We ran GGA-PBEsol on ordered Ga<sub>0.2</sub>Al<sub>0.8</sub>P (space group I-4, #82) and found that its harmonic average of the effective mass of holes over crystal directions is 0.319 m_0.